## trigonal AsSCl (space group P3m1, trigonal)
HSE06+D3(BJ) results
K$_0$: 34 GPa

## monoclinic Cu$_2$HfSe$_3$ (space group C2/m, monoclinic)
PBEsol results
atomic volume: 20.1 Å3/atom

## hexagonal CoNi$_2$InSb (space group P$\bar{6}$m2, hexagonal)
HSE06 results
remark: doubtful: it includes the strain energy of another functional's geometry
E$_{form}$: 0.05 eV per atom

## tetragonal MnFe$_2$B (space group I$\bar{4}$, tetragonal)
PET-OMat-S (machine-learned potential) results
single-crystal elastic constant C44: 113.9 GPa
Poisson's ratio (Voigt–Reuss–Hill average): 0.252
isotropic aggregate V$_P$: 6.319 km/s
polycrystalline shear wave velocity: 3.639 km/s
θ$_D$ from elastic constants: 571.0 K

## tetragonal Sr$_4$Mg$_3$Ag (space group P4/mmm, tetragonal)
HSE06 results
near-Fermi-level density of states (DOS, window half-width ≈ 0.2 eV): 0.713 states/eV per atom

## FePS (space group P21/c), Si substituting for P, 12.5% Si
r²SCAN results
unit-cell edge length a: 5.522 Å
unit-cell parameter b: 5.507 Å
c-axis length: 5.557 Å
⟨d⟩ from the doped site to its 4 NNs: 2.304 Å
ΔV/V (per-atom volumes): 0.915 %

## HfGe$_2$BiO$_8$, slab cut parallel to the (100) plane, about 10 Å thick, with S for the outermost O
vdW-DF2 results
vacuum work function: 6.34 eV

## tetragonal Ba$_2$CaMg$_3$ (space group P4/mmm, tetragonal), Sr$_{\mathrm{Ca}}$, 1 in 4
PBEsol results
near-Fermi-level density of states (DOS, window half-width ≈ 0.4 eV): 0.932 states/eV per atom